PBEsol run on PdCu2 (space group I4/mmm) finished: ΔEf = -0.09 eV atom⁻¹
r2SCAN+rVV10 run on K3Au2Hg (space group #63) finished: ΔEf = -0.28 eV atom⁻¹
r2SCAN run on LaDyAl2O6 (space group #155) finished: ΔEf = -3.62 eV atom⁻¹
r2SCAN run on Li5MgAlSi (space group R3m) finished: ΔEf = -0.17 eV atom⁻¹
r2SCAN+rVV10 run on Bi4AlB11S24 (space group #1) finished: ΔEf = -0.47 eV atom⁻¹
r2SCAN run on BaCu2SnSe4 (space group #40), NM calculation finished: ΔEf = -0.88 eV atom⁻¹
r2SCAN+rVV10 run on RbNa2H2F (space group #119) finished: ΔEf = -1.13 eV atom⁻¹
PBEsol run on Sr3NiGe5 (space group #189) finished: ΔEf = -0.57 eV atom⁻¹